Sr2Pd3CuAs4 (P-4m2) / r2SCAN meta-GGA / stiffness matrix element C11 131 GPa / stiffness matrix element C12 59.0 GPa / stiffness matrix element C13 79.5 GPa / stiffness matrix element C33 136 GPa / stiffness matrix element C44 38.2 GPa / stiffness matrix element C66 23.9 GPa
CaMoF5 (C2/c, #15) / r2SCAN+U / stiffness matrix element C44 26.1 GPa / stiffness matrix element C55 56.4 GPa / stiffness matrix element C66 10.8 GPa / stiffness matrix element C15 61.4 GPa / stiffness matrix element C25 -20.6 GPa / stiffness matrix element C35 -20.7 GPa
VNiAl (Cmcm, #63) / r2SCAN meta-GGA / stiffness matrix element C44 88.9 GPa / stiffness matrix element C55 96.0 GPa / stiffness matrix element C66 130 GPa
Sc3NiZn2 (Cmmm) / r2SCAN meta-GGA / stiffness matrix element C44 59.1 GPa / stiffness matrix element C55 66.8 GPa / stiffness matrix element C66 25.5 GPa